Simulation summary

Within hybrid DFT (HSE06), monoclinic indium gallium aluminum arsenide InGaAlAs3 [Cc, No. 9] is found to have a calculated lowest direct bandgap of 1.459 eV.
orthorhombic FH2K3 [Immm, No. 71] was studied in DFT (r2SCAN) (remark: without LO-TO splitting), where its highest optical phonon frequency at Γ equals 707 cm^-1.
orthorhombic ClLiO2 [Cmcm, No. 63] (2 GPa) was studied in rVV10, where its calculated bandgap energy equals 2.13 eV.
tetragonal Ti-Mn-Pt compound TiMnPt2 [I4/mmm, No. 139] was studied in hybrid DFT (HSE06), where its atomic volume equals 15.2 Å^3/atom.
Within WC, CrB-type manganese monoboride is found to have a DOS within ~0.2 eV of E_F of 0.556 states/eV per atom, an average Fermi velocity of 2.811 10⁵ m/s, a near-E_F spin polarization of 14.47 % and a largest single-site spin moment (m_max) of 1.779 Bohr magnetons.
monoclinic Br3IPd2S2 [Pm, No. 6] was studied in r2SCAN+rVV10, where its volumetric mass density equals 5.618 g/cm³, its average nearest-neighbour interatomic distance equals 2.522 Å, its a equals 6.488 Å, its lattice parameter b equals 3.571 Å, its cell length c equals 8.799 Å and its lattice angle β of the conventional cell equals 111.1 deg.
Within SCAN+rVV10, Si5Ge3Sn2 [R3m] (at 4 GPa) is found to have a calculated bandgap energy of 0.00 eV.
rhombohedral scandium indium sulfide ScInS2 [R3m, No. 160] was studied in DFT-PBEsol, where its lowest zone-center optical phonon frequency (negative if imaginary) equals 47.79 cm^-1.